Calculated properties

| formula | space group | case | functional | result |
|---|---|---|---|---|
| Na2MnO4 | Fd-3m | - | DFT (PBEsol) | bandwidth W of the frontier d states 0.78 eV; largest hopping integral in the frontier d bands 0.104 eV; spread of the on-site energies of the frontier d orbitals 0.00 eV |
| molybdenum trifluoride | Pm-3m, no. 221 | bands: r2scan | r2SCAN meta-GGA | bandwidth W of the frontier d states 1.88 eV; largest hopping integral in the frontier d bands 0.229 eV; spread of the on-site energies of the frontier d orbitals 0.00 eV |
| MgNiO2 | P4/mmm, no. 123 | - | DFT (PBEsol) | bandwidth W of the frontier d states 3.88 eV; largest hopping integral in the frontier d bands 0.395 eV; spread of the on-site energies of the frontier d orbitals 1.12 eV |
| vanadium dioxide(R) | - | - | DFT (PBEsol) | bandwidth W of the frontier d states 5.92 eV; largest hopping integral in the frontier d bands 0.521 eV; number of dimensions spanned by the strong hopping paths 3; spread of the on-site energies of the frontier d orbitals 3.26 eV |
| niobium tetrafluoride | I4/mmm, no. 139 | bands: r2scan | r2SCAN meta-GGA | bandwidth W of the frontier d states 2.08 eV; largest hopping integral in the frontier d bands 0.255 eV; spread of the on-site energies of the frontier d orbitals 0.00 eV |
| NiHPO4·3H2O | P1, no. 1 | - | DFT (PBEsol) | bandwidth W of the frontier d states 0.46 eV; largest hopping integral in the frontier d bands 0.082 eV; spread of the on-site energies of the frontier d orbitals 0.01 eV |
| barium nickel tantalate | P-3m1, no. 164 | - | DFT (PBEsol) | bandwidth W of the frontier d states 0.32 eV; largest hopping integral in the frontier d bands 0.037 eV; spread of the on-site energies of the frontier d orbitals 0.00 eV |
| cesium trichlorocuprate(II) | C2/c, no. 15 | bands: r2scan | r2SCAN meta-GGA | bandwidth W of the frontier d states 0.43 eV; largest hopping integral in the frontier d bands 0.049 eV; spread of the on-site energies of the frontier d orbitals 0.00 eV |
| RbMnCl3 | Pm-3m | - | DFT (PBEsol) | bandwidth W of the frontier d states 2.33 eV; largest hopping integral in the frontier d bands 0.319 eV; spread of the on-site energies of the frontier d orbitals 0.67 eV |
| Cu2O3Zn | I-4m2, no. 119 | - | DFT (PBEsol) | bandwidth W of the frontier d states 1.59 eV; largest hopping integral in the frontier d bands 0.162 eV; spread of the on-site energies of the frontier d orbitals 0.00 eV |
| potassium hexachlorotechnetate | Fm-3m, no. 225 | bands: r2scan | r2SCAN meta-GGA | bandwidth W of the frontier d states 0.57 eV; largest hopping integral in the frontier d bands 0.069 eV; spread of the on-site energies of the frontier d orbitals 0.00 eV |
| AgO5Se2 | C2/c, no. 15 | - | DFT (PBEsol) | bandwidth W of the frontier d states 1.39 eV; largest hopping integral in the frontier d bands 0.171 eV; spread of the on-site energies of the frontier d orbitals 0.00 eV |
| Cs4F11Fe2Rb3 | I4/mmm, no. 139 | bands: r2scan | r2SCAN meta-GGA | bandwidth W of the frontier d states 3.48 eV; largest hopping integral in the frontier d bands 0.270 eV; spread of the on-site energies of the frontier d orbitals 2.48 eV |
| AlCrO3 | R-3 | - | DFT (PBEsol) | bandwidth W of the frontier d states 1.41 eV; largest hopping integral in the frontier d bands 0.394 eV; spread of the on-site energies of the frontier d orbitals 0.09 eV |
| NaCrSi2O6 | C2/c | - | DFT (PBEsol) | bandwidth W of the frontier d states 0.53 eV; largest hopping integral in the frontier d bands 0.120 eV; spread of the on-site energies of the frontier d orbitals 0.05 eV |
| CoF6NaRb2 | Fm-3m, no. 225 | bands: r2scan | r2SCAN meta-GGA | bandwidth W of the frontier d states 2.77 eV; largest hopping integral in the frontier d bands 0.027 eV; spread of the on-site energies of the frontier d orbitals 2.59 eV |
| vanadium dichloride | Fd-3m, no. 227 | - | DFT (PBEsol) | bandwidth W of the frontier d states 1.55 eV; largest hopping integral in the frontier d bands 0.242 eV; number of dimensions spanned by the strong hopping paths 3; spread of the on-site energies of the frontier d orbitals 0.04 eV |
| V4SeS8I4 | P4/nmm | bands: r2scan | r2SCAN meta-GGA | bandwidth W of the frontier d states 0.72 eV; largest hopping integral in the frontier d bands 0.125 eV; number of dimensions spanned by the strong hopping paths 2; spread of the on-site energies of the frontier d orbitals 0.00 eV |
| rock-salt nickel(II) oxide | - | - | DFT (PBEsol) | bandwidth W of the frontier d states 4.18 eV; largest hopping integral in the frontier d bands 0.373 eV; spread of the on-site energies of the frontier d orbitals 1.03 eV |
| lithium hexafluoroferrate(III) | P-31c, no. 163 | bands: r2scan | r2SCAN meta-GGA | bandwidth W of the frontier d states 2.63 eV; largest hopping integral in the frontier d bands 0.031 eV; spread of the on-site energies of the frontier d orbitals 2.52 eV |
| CrF5Sc | P-1, no. 2 | - | DFT (PBEsol) | bandwidth W of the frontier d states 0.61 eV; largest hopping integral in the frontier d bands 0.070 eV; spread of the on-site energies of the frontier d orbitals 0.12 eV |
| AgF3Li | Pnma, no. 62 | bands: r2scan | r2SCAN meta-GGA | bandwidth W of the frontier d states 1.95 eV; largest hopping integral in the frontier d bands 0.227 eV; number of dimensions spanned by the strong hopping paths 3; spread of the on-site energies of the frontier d orbitals 0.66 eV |
| Br2MoN | Ama2, no. 40 | - | DFT (PBEsol) | bandwidth W of the frontier d states 5.14 eV; largest hopping integral in the frontier d bands 0.642 eV; spread of the on-site energies of the frontier d orbitals 4.01 eV |
| Li2CuO2 | Immm | - | DFT (PBEsol) | bandwidth W of the frontier d states 1.15 eV; largest hopping integral in the frontier d bands 0.080 eV; spread of the on-site energies of the frontier d orbitals 0.00 eV |
| lithium chromate(V) | I-42m, no. 121 | bands: r2scan | r2SCAN meta-GGA | bandwidth W of the frontier d states 0.37 eV; largest hopping integral in the frontier d bands 0.066 eV; spread of the on-site energies of the frontier d orbitals 0.05 eV |
| FO5RbRu2 | I41md, no. 109 | bands: r2scan | r2SCAN meta-GGA | bandwidth W of the frontier d states 2.88 eV; largest hopping integral in the frontier d bands 0.441 eV; spread of the on-site energies of the frontier d orbitals 0.39 eV |
| CoBr2 | P-3m1 | bands: r2scan | r2SCAN meta-GGA | bandwidth W of the frontier d states 2.07 eV; largest hopping integral in the frontier d bands 0.160 eV; spread of the on-site energies of the frontier d orbitals 1.51 eV |
| GeNa2O5V | P4/nmm, no. 129 | bands: r2scan | r2SCAN meta-GGA | bandwidth W of the frontier d states 0.30 eV; largest hopping integral in the frontier d bands 0.023 eV; spread of the on-site energies of the frontier d orbitals 0.00 eV |
| LiO2V | C2/m, no. 12 | - | DFT (PBEsol) | bandwidth W of the frontier d states 2.23 eV; largest hopping integral in the frontier d bands 0.352 eV; spread of the on-site energies of the frontier d orbitals 0.13 eV |
| NeFeF3 | Pm-3m | - | DFT (PBEsol) | bandwidth W of the frontier d states 3.40 eV; largest hopping integral in the frontier d bands 0.457 eV; spread of the on-site energies of the frontier d orbitals 1.21 eV |